First-principles data

Within SOGGA, LaYBi(100) surface in No. 139 (8.9 Å slab) is found to have a work function of 3.0 eV. Within PBEsol, InGa3N3As in Cm is found to have a DOS near EF (about ±0.2 eV) of 0.075 states/eV per atom, a Hill-averaged shear modulus GH of 50.71 GPa, a polycrystalline Young's modulus (Hill) of 133.4 GPa, a Poisson's ratio νH in the Hill approximation of 0.316, an empirically estimated Vickers hardness of 7.657 GPa and a vL (polycrystal) of 5.541 km/s. CoNi3Cu2(11-20) surface in No. 156 (7.4 Å slab) was studied in PBEsol, where its work function equals 4.5 eV. Within r2SCAN, Y3AlC3 in No. 51 is found to have a DOS near EF (about ±0.4 eV) of 0.289 states/eV per atom. Within TASK, CaLaAgTe3 in P21/m is found to have a calculated minimum vertical band gap of 1.668 eV. BaZn2AlSn(100) surface in No. 107 (4.6 Å slab) was studied in rMS-RPBEl, where its calculated Eg equals 0.0 eV. Experiment gives bulk Ta2Ge (phase not stated) a band gap of 0 eV (a metal, no gap). Ta2Ge(100) surface in No. 62 (10.2 Å slab) was studied in HSE06, where its calculated Eg equals 0.0 eV. SrMg2Ag2Sn2(10-10) surface in No. 166 (4.1 Å slab) was studied in r2SCAN+D3(BJ), where its work function equals 3.5 eV.